CrO₄Pd (Cmmm); PBEsol; magnetic moment: 0.2 μB per atom
La5RuSn2, (010) film, about 12 Å thick (on the ordered crystal's own axes); SG4; density of states within about 0.2 eV of the Fermi level: 0.976 states/eV per atom
SrAg2S2 (P-3m1), (0001) surface, 6.9 Å film; LAK (remark: doubtful: it includes the strain energy of another functional's geometry); surface energy: 0.4 J/m²
CsNa₂S₄Ta(100) surface (I4̄2m), slab thickness = 7.2 Å; r2SCAN; calculated smallest direct gap: 3.069 eV
Al₄Ca₂CuGa₃ (P4̄m2), neutral calcium monovacancy (V_Ca), 30-atom host supercell; HISS; density of states within about 0.4 eV of the Fermi level: 0.230 states/eV per atom
C₂GeSi₇ (R3m), neutral silicon monovacancy (V_Si) (site 2 of 7), 30-atom host supercell; HSE06; density of states within about 0.4 eV of the Fermi level: 0.129 states/eV per atom
PS₂Sc₄Si(100) surface (I4̄m2), slab thickness = 7.9 Å; r²SCAN+rVV10; work function: 3.6 eV
AlAs₂Ga(112̄0) surface (P3̄m1), slab thickness = 7.5 Å; PBEsol; work function: 5.4 eV
CdGa2SnO6 (C2/c), (001) surface, 11.1 Å film; MACE-MPA-0 (machine-learned potential); surface energy: 0.9 J/m²
Sb₂SnSr₂ (P4/mbm), neutral tin monovacancy (V_Sn), 30-atom cell, chemical potentials of the pure elements; LDA (remark: doubtful: it includes the strain energy of another functional's geometry); formation energy: 0.6 eV
In₃Sr₂ (Fdd2), neutral indium monovacancy (V_In) (10-fold site), In-rich case, periodic cell with 30 atoms; PBEsol; formation energy: 1.0 eV
LiNaRb₂Te₂ (P4̄m2), neutral antisite sodium on the lithium sublattice (Na_Li), 24-atom host supercell; LDA; calculated widest gap near the Fermi level: 1.874 eV; calculated gap between filled and empty levels: 1.874 eV
americium(III) chloride(0001) surface (P6₃/m), slab thickness = 4.1 Å; HSE06 (remark: doubtful); calculated band gap: 2.7 eV
Mo₂N₃Zr (P6₃/mcm); PBEsol+DMFT; largest lasting moment of a d shell in the paramagnet: 0.156 μB; largest instantaneous moment of a d shell: 1.680 μB
HfNbSi₆Ti (Cm), neutral silicon monovacancy (V_Si) (next to 4 Hf, 1 Nb and 4 Si), 36-atom cell, chemical potentials of the pure elements; optB88-vdW (remark: doubtful: it includes the strain energy of another functional's geometry); formation energy: 1.7 eV
AgAuSb(110) surface (F4̄3m), slab thickness = 4.5 Å; HSEsol; density of states within about 0.2 eV of the Fermi level: 0.421 states/eV per atom
CdSeTe₂Zn₂ (Cm), arsenic incorporated on the tellurium sublattice (As_Te) (next to 2 Cd and 2 Zn), 1 of 12 replaced; r²SCAN+D4+SOC (remark: doubtful: it includes the strain energy of another functional's geometry); substitution energy: 1.2 eV
AlGaPt₂Zr₂ (P6̄m2), silicon incorporated on the gallium sublattice (Si_Ga), 1 of 6 replaced; r2SCAN; substitution energy: -0.1 eV
Ca2PtP, (010) film, about 9 Å thick (on the ordered crystal's own axes), with Ba for the outermost Ca; HISS; calculated band gap: 0.0 eV
silver thioarsenate(100) surface (I4̄2m), slab thickness = 5.6 Å; r2SCAN; ionization energy: 6.0 eV
CdZn3Se2Te2 (P3m1); r2SCAN; lattice constant a: 4.223 Å; lattice constant c: 14.05 Å
Al2CS (P-4m2), In substituting for Al, 1 in 16; MACE-MPA-0 (machine-learned potential); substitution energy: 1.9 eV
BaCaGaIr (R3m), neutral antisite calcium on the barium sublattice (Ca_Ba), 28-atom host supercell; PBEsol; density of states within about 0.4 eV of the Fermi level: 0.786 states/eV per atom
Co₄FeNi₄(001) surface (I4/mmm), slab thickness = 3.5 Å; PET-OMat-S (machine-learned potential); surface energy: 2.4 J/m²